| Formula | Symmetry | Functional | Remark | K/μ | Longitudinal speed of sound [km s⁻¹] | Transverse elastic wave velocity v_t [km s⁻¹] | Average sound velocity [km s⁻¹] | Debye temp. [K] | Amorphous limit of the lattice thermal conductivity [W/(m·K)] |
|---|---|---|---|---|---|---|---|---|---|
| monoclinic Ca₅MgSe₆ | C2/m, No. 12 | r2SCAN+rVV10 | - | 1.49 | 5.21 | 3.10 | 3.43 | 350 | 0.75 |
| tetragonal Zr₃Ru₂Zn | P4/mmm, No. 123 | r2SCAN | metallic, and in good metals electrons carry most of the heat | 2.13 | 5.53 | 2.97 | 3.32 | 379 | 0.94 |